tetragonal W5Mo3(1 1 0) surface (#123), film 8.9 angstroms in thickness; DFT-HSE06; theoretical bandgap: 0.00 eV
orthorhombic Y3TaO7 (#63), Sr replacing Y (Sr_Y) (8-fold site), 1 in every 12 substituted; DFT-PBEsol (remark: doubtful: the cell's symmetry or starting geometry may have kept it from a lower structure); substitution energy E_sub: 3.67 eV